Computed values

compound  space group  method  energy of mixing ΔE_mix (reference states: In2GaAlSb4 and In2GaAlAs4, both in space group R3m) [meV per atom]
In2GaAlSbAs3  Cm  DFT (PBE)  0.308